Calculated properties

[r2SCAN+SOC] AgPt4Sr [F-43m, cubic]: E_form = -0.51 eV/atom
[HSE06] SnO2 [Ibam]: theoretical Eg = 3.22 eV; vs experimental value: SnO2 (P42/mnm): band gap 3.5 eV (approximate)
[r2SCAN+D3(BJ)] V2TiSrO8 [P-3m1, trigonal]: cell volume per atom = 14.4 Å³ per atom
[MS0] ZrLiNaSe3 [C2/m, monoclinic], biaxially strained by +1.6% in the (001) plane, cell otherwise fixed: theoretical lowest direct bandgap = 1.847 eV